DFT results

[rev-vdW-DF2] α-cristobalite SiO2(101) with a single-silanol density of 4.9 nm⁻², band of the O-H stretch of weakly hydrogen-bonded OH bonded to Si (one mode per cell) at the reacting site after the step O-H* + Ru(EtCp)(dmpd) → O-Ru(dmpd)* + EtCpH (dmpd = 2,4-dimethylpentadienyl), lateral cell size 1.6 nm² (remark: such values missed their lab check in r2SCAN+rVV10; the product may have lower forms): harmonic wavenumber = 3240 cm-1